HSE06 gives the rubidium copper thorium sulfide Rb2Cu2ThS4 (space group C2/m) a calculated minimum direct band gap of 1.98 eV. HSE06 gives Ba5P2O2 (space group Ima2) a calculated energy gap of 1.84 eV.